DFT results

At the PBE0-D3(BJ)//ωB97X-D3(BJ) level, gaseous PtI3 (name: platinum triiodide) (remark: not checked against measurements) shows a vertical IE of 8.44 eV and an EA_adiab of 3.76 eV.
According to DFT (PBEsol), diffusion of the Sc vacancy along the metastable form of the coincidence interface of Al3Sc(111) with N-terminated wurtzite AlN(000-1) (surface cell ratio 4:13, misorientation 13.9°, ε1 = 3.2% and ε2 = 3.2% in AlN) (remark: the same calculation in r2SCAN missed its lab check; an idealized interface; the clean interface may be only metastable) has a diffusion barrier along [101̄] of 2.08 eV, a diffusion barrier along [1̄21̄] of 2.51 eV, a migration barrier along the easiest direction, referenced to bulk of -1.45 eV and a migration barrier in the easiest direction minus the bulk's, plus the segregation energy of -2.72 eV.
At the r2SCAN+rVV10 level, polar orthorhombic (Pca21) HfO2 with Y on 6.25% of the cation sites and compensating vacancies on 1.56% of the O sites ((111) film at +3% biaxial strain, one quasi-random Hf30Y2O63 cell, single domain, axis 1 the long one and 3 along the polarization as counted from fluorite) (remark: not checked against measurements) shows a piezoelectric modulus e31 of -3.87 C m⁻², a piezoelectric modulus e32 of -2.46 C m⁻², a piezoelectric modulus e15 of -0.60 C m⁻² and a piezoelectric modulus e24 of 0.63 C m⁻².
At the ωB97M-V//ωB97X-D3(BJ) level, the gas-phase dissociation Si(O)MeF⁻ → SiOF⁻ + CH3 (remark: not checked against measurements) shows a dissociation energy at 0 K of 1.51 eV.